We ran DFT-r2SCAN on BaRh3Al2 (space group P6/mmm, no. 191) and found that its mass per unit volume is 7.573 g/cm³, its average nearest-neighbor distance is 2.645 angstrom, its unit-cell parameter a is 5.888 angstrom, its unit cell dimension c is 3.652 angstrom and its average Al-site bond length (6 nearest neighbors) is 2.495 angstrom.
When Ba2Cd2P2O (space group I4/mmm, no. 139) is calculated with DFT-r2SCAN, the mass per unit volume is 5.558 g/cm³, the average nearest-neighbor distance is 2.600 angstrom, the unit-cell parameter a is 4.590 angstrom, the unit cell dimension c is 16.38 angstrom and the average Cd-site bond length (2 nearest neighbors) is 2.295 angstrom.
We ran DFT-r2SCAN on NbMo (space group C2/m, no. 12) and found that its mass per unit volume is 9.384 g/cm³, its average nearest-neighbor distance is 2.760 angstrom, its unit-cell parameter a is 9.691 angstrom, its lattice constant b is 4.547 angstrom, its unit cell dimension c is 5.535 angstrom and its lattice parameter β (conventional cell) is 124.7 °.
When Ba3SiO (space group Imma, no. 74) is calculated with DFT-r2SCAN, the mass per unit volume is 4.915 g/cm³, the average nearest-neighbor distance is 2.832 angstrom, the unit-cell parameter a is 7.559 angstrom, the lattice constant b is 10.77 angstrom, the unit cell dimension c is 7.569 angstrom and the avg. distance from Ba to its 2 NNs is 2.727 angstrom.
We ran DFT-r2SCAN on CaZn3Se3Te (space group R3m, no. 160) and found that its mass per unit volume is 4.610 g/cm³, its average nearest-neighbor distance is 2.509 angstrom, its unit-cell parameter a is 4.201 angstrom, its unit cell dimension c is 42.47 angstrom and its average Ca-site bond length (4 nearest neighbors) is 2.826 angstrom.
When Al5PAs4 (space group I-4m2, no. 119) is calculated with DFT-r2SCAN, the mass per unit volume is 3.452 g/cm³, the average nearest-neighbor distance is 2.436 angstrom, the unit-cell parameter a is 3.987 angstrom, the unit cell dimension c is 28.18 angstrom and the average Al-site bond length (4 nearest neighbors) is 2.441 angstrom.
When CdZn2HgSeTe3 (space group Cm) is calculated with DFT-r2SCAN, the mass per unit volume is 6.214 g/cm³, the average nearest-neighbor distance is 2.614 angstrom, the unit-cell parameter a is 8.787 angstrom, the lattice constant b is 8.752 angstrom, the unit cell dimension c is 6.293 angstrom and the lattice parameter β (conventional cell) is 90.24 °.
When MoPd2 (space group Immm, no. 71) is calculated with DFT-r2SCAN, the mass per unit volume is 11.55 g/cm³, the average nearest-neighbor distance is 2.724 angstrom, the unit-cell parameter a is 2.737 angstrom, the lattice constant b is 3.954 angstrom, the unit cell dimension c is 8.207 angstrom and the average Mo-site bond length (12 nearest neighbors) is 2.755 angstrom.
When B5N2PAs2 (space group R3m, no. 160) is calculated with DFT-r2SCAN, the mass per unit volume is 4.296 g/cm³, the average nearest-neighbor distance is 1.763 angstrom, the unit-cell parameter a is 3.075 angstrom, the unit cell dimension c is 37.23 angstrom and the mean radius of the first coordination shell around the boron site is 1.855 angstrom.
We ran HSE06+D3 on CaMgVI6 (space group P312, no. 149) and found that its mass per unit volume is 4.373 g/cm³, its average nearest-neighbor distance is 2.910 angstrom, its unit-cell parameter a is 7.355 angstrom, its unit cell dimension c is 7.107 angstrom, its avg. distance from Mg to its 6 NNs is 2.929 angstrom and its avg. distance from Ca to its 6 NNs is 3.104 angstrom.
When TiTaGe2 (space group Pmmm, no. 47) is calculated with DFT-r2SCAN, the mass per unit volume is 9.528 g/cm³, the average nearest-neighbor distance is 2.626 angstrom, the unit-cell parameter a is 3.647 angstrom, the lattice constant b is 3.780 angstrom, the unit cell dimension c is 4.729 angstrom and the average Ge-site bond length (12 nearest neighbors) is 2.880 angstrom.
We ran DFT-PBEsol on InGaAl2N4 (space group R3m) and found that its mass per unit volume is 5.141 g/cm³, its average nearest-neighbor distance is 1.925 angstrom, its unit-cell parameter a is 3.217 angstrom, its unit cell dimension c is 31.84 angstrom and its average N-site bond length (4 nearest neighbors) is 1.980 angstrom.
We ran DFT-r2SCAN on AuBO2 (space group I-42d, no. 122) and found that its mass per unit volume is 10.48 g/cm³, its average nearest-neighbor distance is 1.740 angstrom, its unit-cell parameter a is 4.688 angstrom, its unit cell dimension c is 6.914 angstrom and its average Au-site bond length (4 nearest neighbors) is 2.452 angstrom.
When ScWN3 (space group Ama2) is calculated with DFT-r2SCAN, the mass per unit volume is 6.796 g/cm³, the average nearest-neighbor distance is 1.902 angstrom, the unit-cell parameter a is 3.605 angstrom, the lattice constant b is 14.42 angstrom, the unit cell dimension c is 5.090 angstrom and the average Sc-site bond length (6 nearest neighbors) is 2.275 angstrom.
When Sr6SnPbNF (space group F-43m, no. 216) is calculated with DFT-r2SCAN, the mass per unit volume is 5.133 g/cm³, the average nearest-neighbor distance is 2.780 angstrom, the unit-cell parameter a is 10.46 angstrom and the average Sr-site bond length (2 nearest neighbors) is 2.615 angstrom.
We ran DFT-r2SCAN on Nb (columbium) (space group Fddd, no. 70) and found that its mass per unit volume is 8.429 g/cm³, its average nearest-neighbor distance is 2.748 angstrom, its unit-cell parameter a is 2.748 angstrom, its lattice constant b is 5.396 angstrom, its unit cell dimension c is 9.876 angstrom and its minimum nearest-neighbour distance for Nb is 2.748 angstrom. In experiments on Nb (bc cubic, Im-3m), the density is 8.57 g/cm³ (293 K).